First-principles data

crystal; method; remark; result
Bi₂Ru₂O₇(100) [Fd-3m]/Cu(100) [Fm-3m] interface, coincidence cell 2; r2SCAN+rVV10; -; "work per unit area to separate the interface into two free surfaces 1.37 J/m^2; minimum distance across the interface d_min 1.95 Å; Φ(Bi₂Ru₂O₇) − Φ(Cu) -0.743 eV"
RuAl(110) [Pm-3m]/Y₂O₃(110) [Ia-3] interface; r2SCAN+rVV10; this method failed a lab check: work of separation; work per unit area to separate the interface into two free surfaces 1.37 J/m^2
CdTe(110) [F-43m]/InP(110) [F-43m] interface; r2SCAN+rVV10; -; "work per unit area to separate the interface into two free surfaces 0.500 J/m^2; minimum distance across the interface d_min 2.50 Å; interface dipole (ID) -0.0839 eV"
C(0001) [P6₃/mmc]/Ru(0001) [P6₃/mmc] interface; r2SCAN+rVV10; -; "work per unit area to separate the interface into two free surfaces 0.530 J/m^2; minimum distance across the interface d_min 3.32 Å; Φ(C) − Φ(Ru) -1.13 eV"
Nb₃Te₄(10-10) [P6₃/m]/InGa₃N₄(010) [Cm] [wurtzite (11-20)] interface; r2SCAN+rVV10; this method failed a lab check: work of separation; work per unit area to separate the interface into two free surfaces 1.26 J/m^2
Fm-3m LaP(100) on Pm-3m RbMnF3(100); r2SCAN+rVV10; -; "work per unit area to separate the interface into two free surfaces 1.49 J/m^2; minimum distance across the interface d_min 2.45 Å; interface dipole (ID) 0.660 eV"
AgIn₅Se₈(001) [P-42m]/SrZrO₃(010) [Pnma] interface; r2SCAN+rVV10; -; "work per unit area to separate the interface into two free surfaces 0.607 J/m^2; minimum distance across the interface d_min 2.23 Å; interface dipole (ID) -0.248 eV"
Fm-3m Al(111) on Pnna SnWO4(010); r2SCAN+rVV10; this method failed a lab check: work of separation; work per unit area to separate the interface into two free surfaces 0.369 J/m^2
P42/mnm ZnF2(110) on Cmce Ba5Sb4(100); r2SCAN+rVV10; -; "work per unit area to separate the interface into two free surfaces 1.34 J/m^2; minimum distance across the interface d_min 2.50 Å; interface dipole (ID) 0.269 eV"
Cmcm ScSi(010) on Fm-3m CaO(100); r2SCAN+rVV10; this method failed a lab check: work of separation; work per unit area to separate the interface into two free surfaces 0.657 J/m^2
Pnma GeSe(001) on F-43m ZnTe(110); r2SCAN+rVV10; -; "work per unit area to separate the interface into two free surfaces 0.260 J/m^2; minimum distance across the interface d_min 2.50 Å; interface dipole (ID) -0.0794 eV"
ZrSi₂(021) [Cmcm]/SrCuAs(11-20) [P6₃/mmc] interface, coincidence cell 3; r2SCAN+rVV10; this method failed a lab check: work of separation; work per unit area to separate the interface into two free surfaces 1.44 J/m^2
FeSe₂(010) [Pnnm]/ZnTe(110) [F-43m] interface; r2SCAN+rVV10; -; "work per unit area to separate the interface into two free surfaces 0.452 J/m^2; minimum distance across the interface d_min 2.45 Å; interface dipole (ID) 0.305 eV"
Co(100) [Fm-3m]/W₅Si₃(100) [I4/mcm] interface, coincidence cell 2; r2SCAN+rVV10; -; "work per unit area to separate the interface into two free surfaces 3.34 J/m^2; minimum distance across the interface d_min 2.44 Å; Φ(Co) − Φ(W₅Si₃) 0.114 eV"
SnS₂(0001) [P-3m1]/Cs₂O(0001) [R-3m] interface; r2SCAN+rVV10; -; "work per unit area to separate the interface into two free surfaces 0.520 J/m^2; minimum distance across the interface d_min 3.39 Å; interface dipole (ID) 3.42 eV"
YMg(100) [Pm-3m]/Ba₂Bi₂O₅(100) [P2₁/c] interface; r2SCAN+rVV10; this method failed a lab check: work of separation; work per unit area to separate the interface into two free surfaces 3.30 J/m^2
In(101) [I4/mmm]/Zr₅Ge₃(10-10) [P6₃/mcm] interface; r2SCAN+rVV10; -; "work per unit area to separate the interface into two free surfaces 2.59 J/m^2; minimum distance across the interface d_min 2.73 Å; Φ(In) − Φ(Zr₅Ge₃) 0.379 eV"
WS₂(0001) [P6₃/mmc]/InGaAs₂(112) [P-4m2] [zincblende (110)] interface; r2SCAN+rVV10; -; "work per unit area to separate the interface into two free surfaces 0.243 J/m^2; minimum distance across the interface d_min 3.26 Å; interface dipole (ID) 0.0331 eV"
InTe(100) [Fm-3m]/Sr₃Ti₂O₇(001) [I4/mmm] interface; r2SCAN+rVV10; this method failed a lab check: work of separation; work per unit area to separate the interface into two free surfaces 0.583 J/m^2
Pm-3m LuPd(100) on Pa-3 FeS2(100); r2SCAN+rVV10; this method failed a lab check: work of separation; work per unit area to separate the interface into two free surfaces 2.78 J/m^2
Nb₂Se₃(10-1) [P2₁/m]/Ag₂SiS₃(001) [P2₁/c] interface; r2SCAN+rVV10; this method failed a lab check: work of separation; work per unit area to separate the interface into two free surfaces 0.370 J/m^2
BaSe(100) [Fm-3m]/MoSe₂(0001) [P6₃/mmc] interface; r2SCAN+rVV10; -; "work per unit area to separate the interface into two free surfaces 0.362 J/m^2; minimum distance across the interface d_min 3.48 Å; interface dipole (ID) -0.442 eV"
I4/mmm WSi2(101) on C2/m CuAl(11-2); r2SCAN+rVV10; -; "work per unit area to separate the interface into two free surfaces 2.76 J/m^2; minimum distance across the interface d_min 2.30 Å; Φ(WSi₂) − Φ(CuAl) 0.746 eV"
Mo(100) [Im-3m]/WC(10-10) [P-6m2] interface; r2SCAN+rVV10; -; "work per unit area to separate the interface into two free surfaces 5.35 J/m^2; minimum distance across the interface d_min 2.03 Å; Φ(Mo) − Φ(WC) -1.61 eV"